Compound & System & Method & Remark & Sole stable charge state within the Si$_{0.75}$Ge$_{0.25}$ band gap [e] \\
\hline
Si dangling bond (backed by two Ge and one O) with added OH near the interface of HfO2/SiO2 on Si0.75Ge0.25(001) strained to Si & Si$_{0.75}$Ge$_{0.25}$ side of interface 4, the lower (001) face of Si$_{0.75}$Ge$_{0.25}$ against SiO$_2$, 0.4 Å in & r²SCAN & one site in one model; shallow levels aren't counted; a lower structure may be missing & 0.00 \\
an O dangling bond (backed by one Si) with added H near the interface of SiO2 on Si0.75Ge0.25(110) strained to Si & 5.8 Å into the amorphous SiO2 from interface 1 & r²SCAN & one site in one model; shallow levels aren't counted; a lower structure may be missing & 0.00 \\